* non-crystalline In-Ga oxide of metal composition In:Ga = 1:2, In atom (bonded to 5 O; 3.84 Å from the defect) at an O vacancy holding one H (charge -1; as H on metal; the missing O was bonded to 3 In and 1 Ga; nearest metals Ga at 1.8 Å, In at 2.2 Å, In at 2.4 Å, In at 2.7 Å and Ga at 2.8 Å): r²SCAN (remark: not checked against measurements; a learned potential made the glass; metals trap two of the electrons, and in HSE06 such forms are almost never as stable as charge +1; includes a lasting rearrangement of the glass; without the cell's charged background, about 0.2 eV higher per unit of positive charge; with the core hole its sign may differ) initial-state indium 1s core-electron binding energy minus its mean value in the film without defects 0.04 eV, In 1s binding energy shift without final-state effects, relative to the same atom in the absence of the defect 0.16 eV
* zinc-blende GaAs [F-43m], Rh on Ga's site, net spin 1 μB at charge +1 and 2 μB at charge 0: HSE (remark: the spin is unsure; from an extrapolated curve; such barriers missed their lab check, and real ones can be far lower) Eb,n (classical, CC diagram, q = +1 before capture) 1.10 eV, ΔEb for hole capture, q = 0 (classical, from potential energy curves along the configuration coordinate) 0.11 eV
* diamond cubic Si [Fd3̄m, No. 227], carbon–tin defect pair (Cᵢ–Sn(Si)), total magnetization (μB): 0 for q = 0, 1 for q = -1: DD-r²SCAN (remark: such values missed their lab check) structural relaxation energy of the q = 0 state from the atomic positions of the q = -1 state 0.10 eV, Huang–Rhys factor for lattice relaxation after the charge-state change -1 → 0, evaluated in charge state 0 4.7, ħΩ (charge 0, 0/-1 configuration coordinate) 22 meV, structural relaxation energy of the q = -1 state from the atomic positions of the q = 0 state 0.08 eV, Huang–Rhys factor for lattice relaxation after the charge-state change 0 → -1, evaluated in charge state -1 4.2, ħΩ (charge -1, 0/-1 configuration coordinate) 20 meV
* NiSi [Pnma, No. 62], randomly distributed substitutional Ag on Ni sites, 24% of Ni sites, equivalent to 12.0 per 100 total lattice sites: GGA-PBEsol density of states at the Fermi level 0.35 states/(eV atom)